Ag1 Ca1 Ge1 in P-62m, +0.5% (0001) biaxial strain by SevenNet-l3i5 (machine-learned potential) -> volume 22.1 Å^3/atom
211 MAX phase Ti2AlC, at p = 12 GPa by PET-OMat-S (machine-learned potential) (remark: without LO-TO splitting) -> maximum zone-center phonon frequency (no LO-TO splitting) 700 cm⁻¹